| crystal | system | functional | remark | apparent activation energy relative to the gas-phase reactant [eV] |
|---|---|---|---|---|
| dissociation step *HCOOH → *HCO + *OH on O/Ru(0001) with 5.9 O atoms per nm² already on the surface | 1.02 nm² cell | rev-vdW-DF2 | this method missed its lab check on clean surfaces' barriers; the barrier may be too high, as the path starts above the reactants' lowest state; any barrier to entering the layer is left out | -0.16 |